{"formula": "YInBr6", "sg": "C2", "xc": "r2SCAN+rVV10", "mn* at 18° to the bc-plane normal [m₀]": 0.70, "electron mass parallel to the b-axis [m₀]": 0.83, "me* (18° from [001]) [m₀]": 2.0}
{"formula": "O7V3Zn", "sg": "Pnma", "xc": "r2SCAN+U", "average Bader volume per Zn atom [Å³]": 9.6, "average Bader volume per V atom [Å³]": 8.0, "average Bader volume per O atom [Å³]": 14.4}